Simulation summary

Calculations on a metal with a share of the trapped electrons at interstitial H (charge -1; with two electrons trapped on metals) in amorphous In-Ga-Zn oxide (In:Ga:Zn = 5:1:3) with r²SCAN (remark: such values missed their lab check; a learned potential made the glass; most sites may ionize in a larger cell; most sites include a lasting rearrangement of the glass; most sites are probably less stable than at charge +1) yield an average absolute value of e²qQ/h (C_Q) for ⁶⁷Zn at 7 such sites occupied by zinc of 17.8 MHz, a minimum magnitude of the ⁶⁷Zn quadrupolar coupling constant C_Q over 7 sites where that atom is Zn of 10.2 MHz, a largest absolute ⁶⁷Zn quadrupole coupling constant C_Q among 7 sites occupied by Zn of 22.8 MHz and a standard deviation (1σ) of the magnitude of the ⁶⁷Zn quadrupolar coupling constant C_Q over 7 Zn sites of 5.3 MHz. With r²SCAN, we obtain for a metal with a share of the trapped electrons at an O vacancy holding one H (charge -1; with two electrons trapped on metals) in low-density amorphous InGaZnO4 (5.24 g/cm³) (remark: such values missed their lab check; a learned potential made the glass; some sites may ionize in a larger cell; most sites are probably less stable than at charge +1) an average absolute value of e²qQ/h (C_Q) for ⁶⁷Zn at 11 such sites occupied by zinc of 21.1 MHz, a minimum magnitude of the ⁶⁷Zn quadrupolar coupling constant C_Q over 11 sites where that atom is Zn of 9.0 MHz, a largest absolute ⁶⁷Zn quadrupole coupling constant C_Q among 11 sites occupied by Zn of 46.0 MHz, a standard deviation (1σ) of the magnitude of the ⁶⁷Zn quadrupolar coupling constant C_Q over 11 Zn sites of 10.9 MHz, a size of the quadrupole coupling C_Q of ⁶⁷Zn, mean over the 3 sites where it's bonded to 2 O and 1 H of 26.4 MHz and a magnitude of the ⁶⁷Zn quadrupole coupling constant C_Q (e²qQ/h), mean of 7 sites bonded to 3 O of 15.2 MHz. With HSE06 on r2SCAN geometries, we obtain for the nearest metal to an H on metal at an O vacancy holding two H (charge 0) in amorphous indium zinc oxide with an atomic In:Zn ratio of 2:1 (remark: such values missed their lab check; a learned potential made the glass; some sites include a lasting rearrangement of the glass) an average absolute value of e²qQ/h (C_Q) for ⁶⁷Zn at 4 such sites occupied by zinc of 25.1 MHz, a minimum magnitude of the ⁶⁷Zn quadrupolar coupling constant C_Q over 4 sites where that atom is Zn of 16.6 MHz, a largest absolute ⁶⁷Zn quadrupole coupling constant C_Q among 4 sites occupied by Zn of 33.0 MHz and a standard deviation (1σ) of the magnitude of the ⁶⁷Zn quadrupolar coupling constant C_Q over 4 Zn sites of 7.5 MHz. Calculations on a metal with a share of the trapped electrons at interstitial H (charge -1; with two electrons trapped on metals) in amorphous gallium zinc oxide with an atomic Ga:Zn ratio of 5:1 with HSE06 on r2SCAN geometries (remark: such values missed their lab check; a learned potential made the glass; some sites may ionize in a larger cell; most sites include a lasting rearrangement of the glass) yield an average absolute value of e²qQ/h (C_Q) for ⁶⁷Zn at 9 such sites occupied by zinc of 23.9 MHz, a minimum magnitude of the ⁶⁷Zn quadrupolar coupling constant C_Q over 9 sites where that atom is Zn of 17.3 MHz, a largest absolute ⁶⁷Zn quadrupole coupling constant C_Q among 9 sites occupied by Zn of 34.6 MHz and a standard deviation (1σ) of the magnitude of the ⁶⁷Zn quadrupolar coupling constant C_Q over 9 Zn sites of 6.3 MHz. Calculations on a metal with a share of the trapped electrons at an O vacancy (charge 0) in amorphous In-Ga-Zn oxide (In:Ga:Zn = 5:1:6) with LAK on r2SCAN geometries (remark: such values missed their lab check; a learned potential made the glass; some sites may ionize in a larger cell; some sites include a lasting rearrangement of the glass) yield an average absolute value of e²qQ/h (C_Q) for ⁶⁷Zn at 9 such sites occupied by zinc of 15.6 MHz, a minimum magnitude of the ⁶⁷Zn quadrupolar coupling constant C_Q over 9 sites where that atom is Zn of 6.6 MHz, a largest absolute ⁶⁷Zn quadrupole coupling constant C_Q among 9 sites occupied by Zn of 20.5 MHz, a standard deviation (1σ) of the magnitude of the ⁶⁷Zn quadrupolar coupling constant C_Q over 9 Zn sites of 5.3 MHz, an absolute ⁷¹Ga C_Q (mean of 7 sites where that metal is Ga) of 14.8 MHz and a minimum absolute ⁷¹Ga quadrupolar coupling constant C_Q among 7 sites where that atom is Ga of 9.6 MHz. With LAK on r2SCAN geometries, we obtain for the nearest metal to an H on metal at an O vacancy holding two H (charge 0) in amorphous In-Ga-Zn oxide (In:Ga:Zn = 1:2:1) (remark: such values missed their lab check; a learned potential made the glass; some sites include a lasting rearrangement of the glass) an average absolute value of e²qQ/h (C_Q) for ⁶⁷Zn at 4 such sites occupied by zinc of 23.0 MHz, a minimum magnitude of the ⁶⁷Zn quadrupolar coupling constant C_Q over 4 sites where that atom is Zn of 10.9 MHz, a largest absolute ⁶⁷Zn quadrupole coupling constant C_Q among 4 sites occupied by Zn of 50.1 MHz, a standard deviation (1σ) of the magnitude of the ⁶⁷Zn quadrupolar coupling constant C_Q over 4 Zn sites of 18.3 MHz, an absolute ⁷¹Ga C_Q (mean of 9 sites where that metal is Ga) of 18.5 MHz and a minimum absolute ⁷¹Ga quadrupolar coupling constant C_Q among 9 sites where that atom is Ga of 8.9 MHz.